Computed values

r²SCAN run on regular O atom near the a-HfO₂/a-InGa₃Zn₂O₈ interface, 3.4 Å into the amorphous HfO2 from interface 1, total charge +1, reaction: O-H → H on another O, sought towards the channel's middle (remark: one path at one site in one model; an end point may not be fully relaxed; may include a change elsewhere in the stack; the path dips below its end; only H's modes are counted; not checked against measurements) finished: ΔZPE of the forward barrier for H = -0.028 eV, ZPE correction to the forward barrier (D) = -0.020 eV, ZPE correction to the reverse activation energy (H) = -0.035 eV, ZPVE correction to the reverse reaction barrier with D = -0.025 eV, reaction ZPE change, products minus reactants, with ¹H = 0.007 eV, ΔZPE of reaction for D = 0.005 eV
rev-vdW-DF2 run on CHCHCHCHCH* formation from adsorbed cyclopentadienyl on W(110) (remark: not checked against measurements) finished: reaction energy for separately adsorbed reactants and products = -0.74 eV
ωB97M-V/SMD//B3LYP-D4 with 12 explicit outer waters run on [Mo(NH₃)(H₂O)₅]³⁺ in aqueous solution, oct., spin mult. 4 finished: total outer-water charge (IAO) = 0.84 e
r2SCAN+rVV10 run on slab model of the monoclinic ZrO₂ (110) surface (P21/c, free-standing, 4 cation layers), bare surfaces (remark: not checked against measurements) finished: surface stress component parallel to the 5.29 Å lattice vector (positive = tensile) = -2.35 N/m, surface stress σ_s perpendicular to the 5.29 Å cell vector (negative if compressive) = 2.20 N/m, absolute value of the shear surface stress τ_xy with x parallel to the 5.29 Å lattice vector = 0.18 N/m
r2SCAN-D4//ωB97X-D3(BJ) run on dissociative electron capture by BCl₂(OSiH₃) in the gas phase giving BCl₂ + SiH₃O⁻ (remark: not checked against measurements) finished: thermodynamic threshold (T = 0 K) = 2.97 eV
B3LYP-D4/C-PCM with 12 explicit outer waters run on aqueous [GeCl₆]²⁻ ion, singlet octahedral complex finished: Ge–Cl bond length (avg.) = 2.342 Å, number of H-bonds donated to outer-shell waters = 0.00, number of H-bonds accepted by the solute from the outer waters = 8
r2SCAN with a full core hole run on amorphous InGaZnO₄ (a-InGaZnO₄), O atom (neighbours Ga at 1.88 Å (which has 4 O), Zn at 1.99 Å (4 O), Zn at 2.11 Å (4 O), In at 2.26 Å (5 O); 1.75 Å from the defect) at an O vacancy (charge +2; the missing O was bonded to 1 In and 2 Zn; nearest metals In at 2.2 Å, Zn at 2.4 Å, Zn at 2.5 Å, Ga at 2.7 Å and Ga at 2.8 Å), 1 eV smearing, energy calibration from the experimental ZnO peak position (remark: not checked against measurements; a learned potential made the glass) finished: cross section at the 1st of 2 maxima in the O K-edge NEXAFS spectrum = 1.30 Mb, oxygen K-edge photoabsorption cross section at peak 2 of 2 = 0.46 Mb
rev-vdW-DF2 run on NH₂/NH-terminated β-Si₃N₄(0001) (6.0 NH₂ nm⁻², 6.0 NH nm⁻²), band of the umbrella of CH3 bonded to Si (2 modes per cell) at the reacting site after the step N-H* + SiMe3(NMe2) → N-SiMe2(NMe2)* + CH4, cell area 1.5 nm² (remark: such values missed their lab check in r2SCAN+rVV10; the product may have lower forms) finished: intensity-weighted band center in the harmonic approximation = 1233 1/cm